Task: estimate the r²SCAN result for Ti_Si at the Si core of the Frank partial bounding an intrinsic stacking fault in hexagonal SiC in P6_3mc (4H, 1/4[0001] Burgers vector, ⟨11-20⟩ line, (0001) fault, lowest core configuration found, one defect per 12.3 Å of dislocation line).
Answer: nearest-neighbor distance of Ti at the dislocation core, charge state 0 1.98 Å, Löwdin Q(Ti), core site, charge state 0 1.09 e, distance from the dislocation core center to the most stable site, q = 0 1.6 Å and percentage excess in Voronoi volume, in the pristine core, at its preferred site in charge state 0 11.2 %

Task: estimate the HSE06 (partly with r2SCAN force constants) + T-matrix and Boltzmann transport result for Mg at an interstitial site (Mg_i) in c-BN (defect charge +2, carrier-phonon scattering not included) (remark: the same calculation in r2SCAN missed its lab check on dopants that give free carriers; the defect's scattering is probably a little low; from a small supercell, whose images affect the defect strongly).
Answer: phonon thermal conductivity at 300 K and a defect density of 1 × 10¹⁷ cm⁻³ 901 W/mK, κph (T = 300 K, n_def = 1 × 10¹⁸ cm⁻³) 867 W/mK, lattice thermal conductivity at 300 K for a defect concentration of 1 × 10¹⁹ cm⁻³ 674 W/mK, lattice heat conductivity for 1 × 10²⁰ defects per cubic centimetre at 300 K 327 W/mK and κL at 300 K with 1 × 10²¹ defects/cm³ 124 W/mK

Task: estimate the PBEsol result for N on the O site of an amorphous HfO2 film stacked between Pt(111) electrodes (site coordinated to 2 Hf and 1 Pt, 0.9 Å from the electrode's surface plane at interface 1, 9.9×10¹³ cm⁻²) (remark: one site in one model; the defect moves or rebonds away from this site).
Answer: ΔN_Bader of the electrode due to the defect (positive for electrons gained) -0.08 and nitrogen Bader charge -0.87 e

Task: estimate the rev-vdW-DF2//r2SCAN+rVV10 result for the etch step *RuO2 + *O → RuO3(g) (the Ru is an adatom, and takes O from the terrace) on Ru(0001) with 1.0 O per nm² on its terrace (1.01 nm² cell) (remark: not checked against measurements; its electronic state is in doubt).
Answer: ΔE_rxn including desorption of the products 5.48 eV, reaction energy with the products still adsorbed 1.11 eV and ΔEr to the lowest-energy adsorbed product found 0.64 eV

Q: What does r2SCAN+rVV10 give for the reaction Hf-O + NH3 → Hf-NH2 + H-O of one molecule with one Hf-O bond in amorphous HfO2 (at one 2.04 Å bond picked as typical, with the attacked Hf bonded to 6 O, and the leaving O to 3 Hf at angles of 103° and 140° to the bond, before the molecule comes) (remark: a learned potential made the glass)?
A: The net Bader charge of the hafnium atom under attack is 2.66 e and the Bader charge on the leaving O atom is -1.30 e.

Task: estimate the ωB97M-V//ωB97X-D3(BJ) result for gaseous AlH2(thf) (name: dihydrido(tetrahydrofuran)aluminium) (remark: not checked against measurements).
Answer: electron affinity (adiabatic, anion in loosely held pieces) 0.51 eV

Q: What does PBEsol give for polar orthorhombic (Pca21) HfO2 with Gd on 12.5% of the cation sites and Ta on 12.5% of the cation sites (cell and ions relaxed to zero stress, single Hf24Gd4Ta4O64 SQS cell)?
A: The mean strain-clamped static permittivity, electronic plus ionic is 24.4, the static relative permittivity εr along the long axis a at constant strain is 21.5, the κ along b (static, fixed strain) is 27.2 and the static dielectric constant along the polar c axis at fixed strain is 24.4.

Task: estimate the HSE06 ΔSCF on r2SCAN+rVV10 geometries result for a C atom (in C5H7O2, which has no bond to the surface; bonded to O and 2 C; one of 2 alike) of reacted acetylacetone (enol) (split into C5H7O2 (with no bond to the surface) and H (on N)) on β-Si3N4(0001) surface with 6.0 NH2 and 6.0 NH groups per nm² (coverage = 0.67/nm2) (remark: its lab check passed, but had no case like this; other products may be lower).
Answer: C 1s BE (vs. E_vac of the adsorbate-free surface, one-point calibration to experiment) 290.62 eV

Q: What does PBE0-D3(BJ)//ωB97X-D3(BJ) give for the gas-phase ion-pair formation e⁻ + BMeCl → BCl⁻ + CH3⁺ + e⁻ (remark: not checked against measurements)?
A: The thermochemical onset at 0 K is 12.91 eV.

Q: What does rev-vdW-DF2 give for dissociation of adsorbed SiBr2I into SiBrI* and Br* on Si-terminated C54 TiSi2(111) (remark: this method missed its lab check)?
A: The activation energy from the adsorbed reactant is 0.16 eV.

Q: What does RPBE//r2SCAN+rVV10 give for the reaction In(acac)* + F* + Hacac(g) → In(acac)2* + HF(g) at a top In atom (originally bonded to 6 F) on InF3 (01-12) surface (periodic surface cell, 1.17 nm² in area) (remark: not checked against measurements; a state may be metastable; crowded by its periodic images)?
A: The ΔE of ligand uptake is 1.22 eV.

Q: What does rev-vdW-DF2 give for Ti_Si in CoSi2(111) (Si termination, depth 1.5 Å)?
A: The Ti z-coordinate relative to the top atoms of the clean slab (positive towards vacuum) is -1.29 Å, the shift of Ti from its lattice site is 0.17 Å, the Ti–Co nearest-neighbour distance is 2.33 Å, the Ti–Si nearest-neighbour distance is 2.61 Å, the atoms-in-molecules (AIM) charge of titanium is 1.22 e and the maximal displacement magnitude among host atoms is 0.11 Å.